Simulation summary

Q: What does r2SCAN meta-GGA give for trigonal Ni4O7 (P3m1)?
A: The density is 4.86 g cm⁻³, the energy relative to competing phases is 186 meV atom⁻¹ and the cohesive energy of the solid is 4.29 eV per atom.

Q: What does r2SCAN meta-GGA give for FeSi-type OsSi (P213)?
A: The density is 13.47 g cm⁻³ and the cohesive energy of the solid is 6.77 eV per atom.
In the lab, it shows a density of 13.71 g/cm³ (FeSi type).

Q: What does r2SCAN meta-GGA give for cubic Tl12Ti5O16 (I-43m)?
A: The density is 7.13 g cm⁻³, the energy relative to competing phases is 89 meV atom⁻¹ and the cohesive energy of the solid is 4.70 eV per atom.

Task: estimate the r2SCAN meta-GGA result for tetragonal Ni2ZnGe3 (P-4m2).
Answer: density 7.46 g cm⁻³, energy relative to competing phases 32 meV atom⁻¹, cohesive energy of the solid 3.90 eV per atom and total density of states (TDOS) at EF 0.29 per eV per atom

Q: What does r2SCAN meta-GGA give for tetragonal Pd3AuS4 (P4_2/m)?
A: The density is 7.46 g cm⁻³, the energy relative to competing phases is 28 meV atom⁻¹, the cohesive energy of the solid is 3.80 eV per atom and the total density of states (TDOS) at EF is 0.33 per eV per atom.

Task: estimate the r2SCAN meta-GGA result for In2Zr9N8 (P-3m1).
Answer: density 7.35 g cm⁻³, energy relative to competing phases 43 meV atom⁻¹, cohesive energy of the solid 6.63 eV per atom and total density of states (TDOS) at EF 0.39 per eV per atom

Q: What does r2SCAN+rVV10 give for triclinic LiCa2IBr2ClF (P1)?
A: The density is 3.19 g cm⁻³, the energy relative to competing phases is 71 meV atom⁻¹ and the cohesive energy of the solid is 4.07 eV per atom.

Q: What does r2SCAN+rVV10 give for wurtzite BeSe?
A: The density is 4.28 g cm⁻³, the energy relative to competing phases is 8 meV atom⁻¹ and the cohesive energy of the solid is 4.23 eV per atom.
As measured, BeSe (F-43m) has a cohesive energy of 725 kJ/mol (heats of formation). As measured, BeSe (sphalerite, F-43m) has a density of 4.315 g/cm³.